gas-phase dissociative electron attachment e⁻ + AlMe2(NiPr2) → AlMe2⁻ + NiPr2; ωB97M-V//ωB97X-D3(BJ) (remark: not checked against measurements); Eth (thermochemical, 0 K): 3.15 eV
gas-phase dissociative electron attachment e⁻ + FeCp(CO) → Fe(CO)⁻ + Cp; r2SCAN-D4//ωB97X-D3(BJ) (remark: not checked against measurements); Eth (thermochemical, 0 K): 3.14 eV
gas-phase ion-pair formation e⁻ + InMe2(PH3) → InMe(PH3)⁺ + CH3⁻ + e⁻; PBE0-D3(BJ)//ωB97X-D3(BJ) (remark: not checked against measurements); Eth (thermochemical, 0 K): 7.98 eV
gas-phase dissociative ionization e⁻ + AuCl(CNMe) → AuCl⁺ + CNMe + 2 e⁻, CNMe: methyl isocyanide; r2SCAN-D4//ωB97X-D3(BJ) (remark: not checked against measurements); Eth (thermochemical, 0 K): 13.42 eV
gas-phase dissociative ionization e⁻ + AlH3(NEtMe2) → AlH3 + NEtMe2⁺ + 2 e⁻; CCSD(T)//ωB97X-D3(BJ) (remark: not checked against measurements); Eth (thermochemical, 0 K): 9.07 eV
the gas-phase ion-pair formation e⁻ + ZrCp(NH2) → Zr(NH2)⁺ + Cp⁻ + e⁻; r2SCAN-D4//ωB97X-D3(BJ) (remark: not checked against measurements); Eth (thermochemical, 0 K): 8.75 eV
electron-impact fragmentation of TeOF4 gas into the cation TeF4⁺ and the atomic anion O⁻; B2GP-PLYP-D3(BJ)//ωB97X-D3(BJ) (remark: not checked against measurements); Eth (thermochemical, 0 K): 12.56 eV
gas-phase dissociative electron attachment e⁻ + SeMe(SH) → Se(SH) + CH3⁻; r2SCAN-D4//ωB97X-D3(BJ) (remark: not checked against measurements); Eth (thermochemical, 0 K): 2.27 eV
gas-phase dissociative ionization e⁻ + NMe3 → NMe2 + CH3⁺ + 2 e⁻, parent molecule: trimethylamine; CCSD(T)//ωB97X-D3(BJ); Eth (thermochemical, 0 K): 13.11 eV
gas-phase DEA pathway of MgCl(NCO) with MgCl⁻ as the ionic fragment and NCO as the neutral fragment; ωB97M-V//ωB97X-D3(BJ) (remark: not checked against measurements); Eth (thermochemical, 0 K): 3.13 eV
the gas-phase dissociative ionization e⁻ + C5F10O → CF3C(O)C(CF3)2⁺ (as loosely held pieces) + F + 2 e⁻, parent molecule: perfluoro(3-methyl-2-butanone); PBE0-D3(BJ)//ωB97X-D3(BJ); Eth (thermochemical, 0 K): 12.03 eV
gas-phase dissociative ionization e⁻ + SnCl2(OEt) → SnCl2 + OEt⁺ (rearranged) + 2 e⁻; r2SCAN-D4//ωB97X-D3(BJ) (remark: not checked against measurements); Eth (thermochemical, 0 K): 7.77 eV
ionizing electron–RuF2(CO)4 collision producing RuF2(CO)3 + CO⁺ + 2e in the gas phase; ωB97M-V//ωB97X-D3(BJ) (remark: not checked against measurements); Eth (thermochemical, 0 K): 15.23 eV
gas-phase dissociative ionization e⁻ + SiH2(NMe3) → SiH(NMe3) + H⁺ + 2 e⁻; CCSD(T)//ωB97X-D3(BJ) (remark: not checked against measurements); Eth (thermochemical, 0 K): 16.93 eV
gas-phase ion-pair formation e⁻ + ZrCl(NMe2) → ZrCl⁺ + NMe2⁻ + e⁻; r2SCAN-D4//ωB97X-D3(BJ) (remark: not checked against measurements; a ground state's spin is unsure); Eth (thermochemical, 0 K): 10.10 eV
gas-phase dissociative ionization e⁻ + PHMe2 → PMe2 + H⁺ + 2 e⁻; B2GP-PLYP-D3(BJ)//ωB97X-D3(BJ) (remark: not checked against measurements); Eth (thermochemical, 0 K): 16.86 eV